Fe4CoPt2Ni [Amm2, No. 38], +5.4% shear strain between [001] and [010]; PBEsol; density of states within about 0.2 eV of the Fermi energy 1.000 states/eV per atom; spin polarisation near the Fermi level -48.21 %; maximum local spin moment 2.657 μ_B; E_strain 7.265 meV per atom; shear stress 3.411 GPa
PbSi4CGe4 [Cm, No. 8]; PET-MAD-S 1.6 (machine-learned potential); minimum optical phonon frequency ω_min at the Γ point (imaginary modes negative) 52.96 cm-1
WSeTe, sheet, +1.2% biaxial strain in its plane; PET-MAD-S 1.6 (machine-learned potential); E_strain 2.576 meV per atom; mean in-plane stress (σ_xx + σ_yy)/2 (negative in compression) 1.002 N/m
GaInAl2O6 [P-3m1]; MACE-MPA-0 (machine-learned potential); C44 118.6 GPa; Hill-averaged Poisson ratio 0.295; longitudinal acoustic velocity (polycrystalline average) 7.625 km s⁻¹; polycrystalline transverse sound velocity 4.114 km s⁻¹; Θ_D (elastic) 623.6 K